ZrTiCr2Fe2 (space group #38) by DFT (PBE) → net spin moment 0.3 Bohr magnetons per atom